According to DFT (r2SCAN), a nitrogen-on-oxygen substitution neighboring a gallium-on-indium substitution in cubic In₂O₃ (charge +2, C1 symmetry, local vibrational mode: the 2nd highest of 2, mainly a stretch of Ga-N) (remark: its lab check passed, but had no case like this; may lie within the host's longitudinal optical band) has a mode frequency (harmonic) of 635 1/cm. According to optB88-vdW//rev-vdW-DF2, SiH₂CH₃ adsorbed on the Si-terminated (111) face of NiSi₂ after preadsorption of 1.7 PF₃ species per nm² (simulation cell of 1.15 nm² in the surface plane) (remark: the same calculation in rev-vdW-DF2 missed its lab check on clean surfaces; an adsorbed state may be short-lived) has an E_form (ref. CH₄(g), SiH₄(g), H₂(g)) of -0.65 eV and a shift in adsorption energy vs. the clean surface (positive if weaker) of -0.12 eV. At the hybrid DFT (HSE06) level, a niobium-on-magnesium substitution in rock-salt MgO (charge +2, spin 1/2, about D4h symmetry, nucleus: Mg with 6 O at 2.05 to 2.15 Å, 3.04 Å from the atom with the most spin, mean of 4 alike) (remark: the isotropic part lacks core polarization) shows a ²⁵Mg isotropic hyperfine coupling constant of -0.91 MHz and a ²⁵Mg axial hyperfine parameter b (A∥ = a + 2b) of -0.15 MHz. At the RPBE//rev-vdW-DF2 level, the reaction Cu(P(CH3)3)(Cp)* → Cu(Cp)* + P(CH3)3* on Al-terminated θ-CuAl2(001) precovered with 21.9 Cu per nm² (simulation cell of 1.83 nm² in the surface plane) (remark: the layer has a lower arrangement that the search missed; the layer is metastable) shows an E_TS relative to the gas-phase reactant of -0.58 eV and a change in transition-state energy from the clean surface, with both energies relative to the gas of -0.52 eV.